tetragonal LaCuOS(001)/cubic SrTiO3(100), fit 2; r²SCAN+rVV10 with HSE06 band edges; valence band offset ΔEv (positive if lower in SrTiO3) 1.84 eV; conduction band offset ΔEc (positive if lower in SrTiO3) 1.36 eV
rhombohedral GeSb2Te4(0001)/monoclinic SrSiO3(10-1); r²SCAN+rVV10 with HSE06 band edges; valence band offset ΔEv (positive if lower in SrSiO3) 3.50 eV; conduction band offset ΔEc (positive if lower in SrSiO3) -2.73 eV